Calculated properties

| formula | system | method | remark | NQCC C_Q for ¹⁷O [MHz] | asymmetry ηQ of the quadrupole coupling tensor |
|---|---|---|---|---|---|
| amorphous InGaZnO4 of low density (5.53 g/cm³) | O atom (bonded to 3 In and 1 Zn; to 3 In without the defect; 3.64 Å from the defect) at interstitial H (charge +1; as a hydroxyl; nearest metals Zn at 2.6 Å, In at 2.7 Å, In at 2.8 Å, Ga at 3.2 Å and Ga at 3.2 Å) | DFT-r2SCAN | such values missed their lab check; a learned potential made the glass; includes a lasting rearrangement of the glass | 1.92 | 0.55 |